Calculated properties

r2SCAN meta-GGA predicts that decohesion at a (10-10) layer of interstitial oxygen atoms in TaN (tantalum mononitride) (P-6m2) (WC-type, 1/4 O per primitive surface cell (2.95 per nm²), neutral, cleavage plane between layers spaced 1.70 Å, one side N-terminated, the other Ta-terminated) (remark: not checked against measurements; r2SCAN probably overstates the clean faces' magnetism) has a change in the rigid work of separation per O atom (from the pure crystal's) of -2.85 eV, a peak traction (in rigid separation) of 51.9 GPa and a relative change in the peak traction (from the pure crystal's) of -17.4 %.